Calculated properties

According to r2SCAN+rVV10 on rescaled rev-vdW-DF2 geometries, atomic nitrogen occupying a subsurface interstice of aluminum/scandium-terminated Al$_3$Sc(111) (weakest-bound N at 4.6 atoms/nm² (4/cell), most stable subsurface site at depth ≤ 2.15 Å, others still adsorbed) (remark: the same calculation in rev-vdW-DF2 missed its lab check on pure metals) has an E$_{rel}$ with respect to N_ads of 0.11 eV.